Simulation summary

| crystal | space group | system | method | result |
|---|---|---|---|---|
| SrZrV<sub>2</sub>O<sub>8</sub> | I-4 | temperature: 300 | GGA-PBEsol | lattice thermal conductivity along the most conductive direction at 300 K from the Boltzmann transport equation with PBEsol 2.70 W/m·K; phonon thermal conductivity κ<sub>ph</sub> in the direction where it is lowest, from the Boltzmann equation with the PBEsol functional at 300 K 1.97 W/m·K; ratio of highest to lowest directional lattice thermal conductivity at 300 K from the Boltzmann transport equation with PBEsol 1.37; PBEsol-BTE mean phonon thermal conductivity at 300 K neglecting phonon-isotope scattering 2.46 W/m·K; PBEsol average phonon linewidth normalized by frequency at 300 K 4.0 %; mean free path at which the normalised cumulative κ<sub>ph</sub> reaches 0.5 at 300 K in PBEsol BTE calculations 9.6 nm |
| BaBe<sub>2</sub>N<sub>2</sub> | I4/mcm | temperature: 300 | GGA-PBEsol | lattice thermal conductivity along the most conductive direction at 300 K from the Boltzmann transport equation with PBEsol 15.16 W/m·K; phonon thermal conductivity κ<sub>ph</sub> in the direction where it is lowest, from the Boltzmann equation with the PBEsol functional at 300 K 4.69 W/m·K; ratio of highest to lowest directional lattice thermal conductivity at 300 K from the Boltzmann transport equation with PBEsol 3.23; PBEsol-BTE mean phonon thermal conductivity at 300 K neglecting phonon-isotope scattering 11.72 W/m·K; average fractional linewidth Γ/ω at T = 300 K from the phonon BTE with PBEsol force constants 1.8 %; interband tunnelling share of κ<sub>lat</sub> at 300 K (Boltzmann equation, PBEsol functional) 2 % |
| CsLaZr2O6 | Pmc21 | temperature: 300 | GGA-PBEsol | lattice thermal conductivity along the most conductive direction at 300 K from the Boltzmann transport equation with PBEsol 2.59 W/m·K; PBEsol-BTE mean phonon thermal conductivity at 300 K neglecting phonon-isotope scattering 2.29 W/m·K; 4ph share of the total scattering rate of heat-carrying phonons in a PBEsol phonon BTE calculation at 300 K 11 %; mean free path at which the normalised cumulative κ<sub>ph</sub> reaches 0.5 at 300 K in PBEsol BTE calculations 19.3 nm |
| ScGaO<sub>3</sub> | C2/m | temperature: 300 | GGA-PBEsol | lattice thermal conductivity along the most conductive direction at 300 K from the Boltzmann transport equation with PBEsol 27.97 W/m·K; phonon thermal conductivity κ<sub>ph</sub> in the direction where it is lowest, from the Boltzmann equation with the PBEsol functional at 300 K 13.67 W/m·K; ratio of highest to lowest directional lattice thermal conductivity at 300 K from the Boltzmann transport equation with PBEsol 2.05; PBEsol-BTE mean phonon thermal conductivity at 300 K neglecting phonon-isotope scattering 19.14 W/m·K; average fractional linewidth Γ/ω at T = 300 K from the phonon BTE with PBEsol force constants 1.1 %; mean free path at which the normalised cumulative κ<sub>ph</sub> reaches 0.5 at 300 K in PBEsol BTE calculations 54.6 nm |